First-principles data

With ωB97M-V/SMD//B3LYP-D4, we obtain for the cleavage of the Si–C bond in Si(OH)3-CH2SiH3 (model cluster for SiC or SiCO) by aqueous OH⁻ (6 extra explicit H2O, [etchant] = 1 M, associative pathway) (remark: this method missed its lab check) a Gibbs energy change ΔG for forming the prereaction complex from the separated reactants at 25 °C of -18.5 kJ mol⁻¹, a Gibbs free energy change at 25 °C from the separated reactants to transition state 1 (Si-O bond-forming step) of 43.6 kJ mol⁻¹, a free energy of the adduct intermediate relative to the isolated reactants at 25 °C of 25.4 kJ mol⁻¹, a ΔG_TS2 relative to the free reactants (Si-C breaking with H transfer, T = 25 °C) of 92.1 kJ mol⁻¹ and a ΔG(separated reactants → product complex) at 25 °C of -91.5 kJ mol⁻¹.
With ωB97M-V//ωB97X-D3(BJ), we obtain for gaseous Rh(NMe2)3 (name: tris(dimethylamido)rhodium) a spin degeneracy of the electronic ground state of 1.
With LAK on r2SCAN geometries, we obtain for ZnO (hexagonal, P63mc) with 6.25% Y occupancy on the Zn site (2.6×10²¹ cm⁻³) (neutral dopants arranged periodically, fixed undoped r2SCAN cell, without spin-orbit interaction) (remark: not checked against measurements) a dopant-induced energy shift of the lowest-lying state split from the valence-band edge of -0.586 eV, a spectral weight in the lowest-energy level arising from valence band edge splitting of 9 %, an energy of the second-lowest VBM-derived level in the doped crystal relative to the undoped VBM of 0.005 eV and a spectral weight (SW) of the second lowest of the levels split from the top of the valence band of 76 %.
Calculations on a ferroelectric Pca2_1 ZrO2(001) film sandwiched between W-terminated WN(0001) electrodes under short-circuit conditions (tFE = 8 cation layers, WN (NiAs type) strained to the FE, abrupt interfaces, single domain, P referenced to Fm-3m fluorite) with RPBE on r2SCAN+rVV10 geometries (remark: not checked against measurements; the electrode is strained by up to 6.8%) yield an internal electric field along the film normal (positive along the polarization) of 0.0 MV/cm.
Calculations on an isolated neutral Mn–Rh atom pair (state: lowest found, energy reference: free atoms) with scalar-relativistic Hartree-Fock (remark: not checked against measurements) yield an interaction potential at an internuclear distance of 0.6 Å of 1003.0 eV, an interaction potential at an internuclear distance of 0.7 Å of 544.8 eV, an interaction potential at an internuclear distance of 0.8 Å of 309.7 eV, an interaction potential at an internuclear distance of 0.9 Å of 184.3 eV, an interaction potential at an internuclear distance of 1 Å of 113.7 eV and an interaction potential at an internuclear distance of 1.1 Å of 71.52 eV.
With PBE0-D3(BJ)//ωB97X-D3(BJ), we obtain for the gas-phase ion-pair formation e⁻ + Hf(MeCp)Me → Hf(MeCp)⁺ + CH3⁻ + e⁻ (remark: not checked against measurements; a ground state's spin is unsure) a thermochemical reaction threshold ΔE(0 K) of 8.92 eV.
With r2SCAN-D4//ωB97X-D3(BJ), we obtain for the gas-phase abstraction Ir(MeCp)(cod) + CH3 → Ir(cyclo[C(CH2)CHCHCHCH])(cod) + CH4 (cod: 1,5-cyclooctadiene) (remark: the same calculation in ωB97M-V missed its lab check on activation energies) a Δ‡H at 298 K (doublet PES, referenced to separated reactants) of 26.5 kJ mol⁻¹.
With LAK + defect scattering theory, we obtain for Hf_Ta in Ta [Im-3m, No. 229] a residual resistivity per atomic percent in the dilute limit of 1.08 μΩ cm per at.%.
With rev-vdW-DF2, we obtain for SiCl2F2* dissociation to SiClF2* and Cl* on C54-phase TiSi2(131) with mixed Si/Ti termination (indexed with a < b < c) a stretched Si-Cl bond length in the TS geometry (bond breaking) of 2.12 Å, an abs(ν_imag) at the TS, rigid slab of 96 cm⁻¹, a q_Bader(ads) at the TS of -0.25 e and an E_ZPE(TS) − E_ZPE(IS) of -0.03 eV.
Calculations on the V_Zn–W_In pair in indium gallium zinc oxide (InGaZnO4) [P2/m, No. 10] (Ga and Zn ordered in rows, charge +2, spin 1/2, on the In site with 6 O at a mean 2.19 Å, about C1 symmetry, nucleus: W with 7 O at 1.80 to 2.38 Å, part of the defect, 4.26 Å from the atom with the most spin) with r2SCAN on HSE06 geometries (remark: transition-metal guests' couplings missed their lab check; not fully relaxed; the isotropic part lacks core polarization; in a test radical the isotropic part was over 25% off the all-electron value) yield a b(¹⁸³W) (hyperfine tensor with A∥ = a + 2b) of -0.04 MHz.
Calculations on interstitial O in a stack of amorphous Al2O3 between W(110) electrodes (2.2 Å from the electrode's outer plane at interface 1, 8.8×10¹³ per cm²) with r²SCAN (remark: one site in one model; includes a wider rearrangement of the stack; not checked against measurements) yield a formation energy at the metal gate Fermi level, chemical potential from O2 molecules of -5.01 eV.
Calculations on gaseous CFI2 (name: fluorodiiodomethyl radical) with ωB97M-V//ωB97X-D3(BJ) yield a contribution of iodine 5p atomic orbitals to the molecular orbital holding the excess electron in the relaxed anion of 44 %, a contribution of carbon 2p atomic orbitals to the molecular orbital holding the excess electron in the relaxed anion of 29 %, a contribution of carbon 2s atomic orbitals to the molecular orbital holding the excess electron in the relaxed anion of 18 %, a contribution of fluorine 2p atomic orbitals to the molecular orbital holding the excess electron in the relaxed anion of 6 % and a r_rms (added-electron orbital, anion at its optimized geometry) of 2.1 Å.
With r2SCAN+rVV10, we obtain for Mo adatom on freestanding h-BN monolayer with a one-ring, six-atom pore, 6 rim atoms each bonded to one H (remark: this method missed its lab check; a lower state that displaces an atom of the sheet isn't counted) an adsorption energy at the most stable site, relative to the isolated atom (positive = bound) of 0.32 eV, an energy relative to bulk Mo at its deepest site of 5.67 eV and an energy at the most stable site relative to an adatom on the pristine sheet of -0.07 eV.
With PBEsol on r2SCAN+rVV10 geometries, we obtain for the short-circuited Mo(110)/Pca2_1-Hf0.5Zr0.5O2(001)/Mo(110) heterostructure (8 cation planes thick, ordered alloy, bcc Mo strained to fit the film, abrupt single-domain model, polarization counted from cubic fluorite, polarized from bottom to top, with one O vacancy between cation planes 2 and 3 from the bottom, on a site that is fourfold in the bulk, one per 79 Å², neutral cell) (remark: not checked against measurements) an uncorrected E_form per vacancy with μ set by O2 at 0 K of 5.95 eV.
Calculations on one Kr atom in fluorosilicate glass (SiOF) with 7% F (modelled as Si36F8O68) (at one cell's lowest site, centred 3.3 Å from the nearest atom of the undisturbed glass, closest contact Kr to F 3.32 Å) with r2SCAN on r2SCAN+rVV10 geometries (remark: not checked against measurements; the glass is a bond-switching model) yield a dissolution energy (referenced to the free gas, negative if favorable) of -0.08 eV.
With rev-vdW-DF2//r2SCAN+rVV10, we obtain for the etch step *AlF2 + *O + HF(g) + H2O(g) → *AlF2-F + *O-H + H2O(g) (HF splitting its H-F bond over AlF2 and O, with H2O as the proton's relay) on amorphous Al2O3 with 7.2 F per nm² (at a site with one Al that starts bonded to F at 1.65, F at 1.72, O at 1.79 and O at 1.82 Å, 1.11 nm² cell) (remark: not checked against measurements; one patch of a glass that a learned potential made; one site of one small amorphous model; other bonds change too; the surface is metastable, as it has a lower form) an energy of the separated products relative to the separated reactants of -0.59 eV, a ΔEr for the most favorable site identified (isolated reactants → isolated products) of -1.85 eV and a reaction energy before product desorption (relative to isolated reactants) of -1.56 eV.